{"formula": "triclinic AlGaMgTeSe3", "sg": "P1, no. 1", "xc": "r2SCAN+rVV10", "average second-order on-site IFC of Mg atoms [N/m]": 90, "average second-order on-site IFC of Ga atoms [N/m]": 150, "average second-order on-site IFC of Al atoms [N/m]": 166, "average second-order on-site IFC of Te atoms [N/m]": 120, "average second-order on-site IFC of Se atoms [N/m]": 126}
{"formula": "tetragonal TaSnScO6", "sg": "P42nm, no. 102", "xc": "r2SCAN", "average second-order on-site IFC of Sc atoms [N/m]": 236, "average second-order on-site IFC of Sn atoms [N/m]": 405, "average second-order on-site IFC of Ta atoms [N/m]": 457, "average second-order on-site IFC of O atoms [N/m]": 223}
{"formula": "orthorhombic ZrGe2", "sg": "Cmcm, no. 63", "xc": "r2SCAN", "average second-order on-site IFC of Zr atoms [N/m]": 174, "average second-order on-site IFC of Ge atoms [N/m]": 128}
{"formula": "defect chalcopyrite In2HgTe4", "xc": "r2SCAN+rVV10", "average second-order on-site IFC of Hg atoms [N/m]": 62, "average second-order on-site IFC of In atoms [N/m]": 113, "average second-order on-site IFC of Te atoms [N/m]": 96}
{"formula": "Cs2Mo3O10", "sg": "C2/c", "xc": "r2SCAN", "average second-order on-site IFC of Cs atoms [N/m]": 29, "average second-order on-site IFC of Mo atoms [N/m]": 836, "average second-order on-site IFC of O atoms [N/m]": 262}
{"formula": "orthorhombic antiperovskite Ca3GeO", "sg": "Pnma, no. 62", "xc": "r2SCAN", "average second-order on-site IFC of Ca atoms [N/m]": 95, "average second-order on-site IFC of Ge atoms [N/m]": 66, "average second-order on-site IFC of O atoms [N/m]": 118}
{"formula": "rhombohedral RhMgF6", "sg": "R-3, no. 148", "xc": "r2SCAN", "average second-order on-site IFC of Mg atoms [N/m]": 161, "average second-order on-site IFC of Rh atoms [N/m]": 763, "average second-order on-site IFC of F atoms [N/m]": 142}
{"formula": "LiNbO3-type TiNiO3", "xc": "r2SCAN+U", "average second-order on-site IFC of Ni atoms [N/m]": 195, "average second-order on-site IFC of Ti atoms [N/m]": 354, "average second-order on-site IFC of O atoms [N/m]": 212}
{"formula": "monoclinic Ga2SrSi2O8", "sg": "C2/c, no. 15", "xc": "r2SCAN", "average second-order on-site IFC of Sr atoms [N/m]": 89, "average second-order on-site IFC of Ga atoms [N/m]": 411, "average second-order on-site IFC of Si atoms [N/m]": 754, "average second-order on-site IFC of O atoms [N/m]": 328}
{"formula": "monoclinic RuSc2Si2", "sg": "C2/m, no. 12", "xc": "r2SCAN", "average second-order on-site IFC of Sc atoms [N/m]": 110, "average second-order on-site IFC of Ru atoms [N/m]": 231, "average second-order on-site IFC of Si atoms [N/m]": 175}
{"formula": "orthorhombic PrBO3", "xc": "r2SCAN", "average second-order on-site IFC of Pr atoms [N/m]": 193, "average second-order on-site IFC of B atoms [N/m]": 646, "average second-order on-site IFC of O atoms [N/m]": 311}
{"formula": "KNaMg2Si4O10F2", "sg": "C2/m", "xc": "r2SCAN", "average second-order on-site IFC of K atoms [N/m]": 20, "average second-order on-site IFC of Na atoms [N/m]": 112, "average second-order on-site IFC of Mg atoms [N/m]": 206, "average second-order on-site IFC of Si atoms [N/m]": 751, "average second-order on-site IFC of O atoms [N/m]": 360, "average second-order on-site IFC of F atoms [N/m]": 105}